First-principles data

DFT-r2SCAN gives Sc4Ni3Rh (space group Pmmm) a reflectivity for light of wavelength 450 nm of 35 %, a reflectivity for light of wavelength 550 nm of 33 %, a reflectivity for light of wavelength 633 nm of 45 % and a reflectivity for light of wavelength 650 nm of 48 %.